BaSiF [R3̄m] / EV93 (remark: doubtful: the gap is so narrow that the bands may be crossed or inverted) / calculated E_g^dir 0.120 eV
TaS3 [P21/m] / r²SCAN+rVV10 (remark: doubtful: it includes the strain energy of another functional's geometry) / formation energy per atom -1.0 eV per atom
Hf₃GeO₈ [I4̄2m] / AM05 / calculated bandgap 4.6 eV
indium tin oxide InSnO₃ [P3̄1m], -2.4% biaxial strain in the (0001) plane / DFT (r2SCAN) / calculated E_g^dir 1.966 eV
intermetallic La₃RhCd₃Sn₂ [P6̄2m] / DFT (PBEsol) / density of states within about 0.2 eV of the Fermi energy 0.460 states/eV per atom
SrCu₂SiTe₄ [I222] / PET-MAD-S 1.6 (machine-learned potential) / formation energy per atom -0.5 eV per atom
titanium indium carbide TiIn₃C₃ [P6₃/mmc], on the lattice of ScIn3C3 / hybrid DFT (HSE06) / magnetization M 0.1 Bohr magnetons per atom
lanthanum iron silicide LaFeSi [P4/nmm] / DFT (PBEsol) / density of states within about 0.2 eV of the Fermi energy 0.907 states/eV per atom
ordered MgSe₀.₅S₀.₅ [P4̄m2], -1% uniaxial strain along [100] / hybrid DFT (HSE06) / m_e* 0.25 m_0
BiSbTe₂Se₂ [Cm], at 0.5 GPa / PET-OMAD-S (machine-learned potential) (remark: doubtful: it relaxed to a cell whose proportions differ from the given one's by over 8%) / average volume per atom 28 A^3/atom
Li₂MnTeO₆ [R3], spins up-up-down / DFT (PBEsol) / average nearest-neighbor distance 1.906 Å
intermetallic VIr₅ [Cmmm] / DFT (r2SCAN) / average volume per atom 14 A^3/atom
calcium chromium fluoride CaCrF₆ [R3̄] / r²SCAN+rVV10 / largest atomic spin magnetic moment 1.723 μ_B
BaYSe₂Cl [P4/mmm] / DFT (r2SCAN) / hole effective mass (harmonic mean over directions) 0.527 m_0 / Voigt–Reuss–Hill shear modulus 25.13 GPa / polycrystalline Young's modulus (Hill) 64.38 GPa / elastic tensor component C11 105.9 GPa / elastic tensor component C12 26.05 GPa
MgTaCo2 [Fm-3m], on the lattice of MgTaIr2 / hybrid DFT (HSE06) / magnetization M 0.7 Bohr magnetons per atom
palladium platinum silver oxide PdPt₂AgO₆ [Cmmm], +1.6% biaxial strain in the (001) plane / WC / density of states within about 0.2 eV of the Fermi energy 0.389 states/eV per atom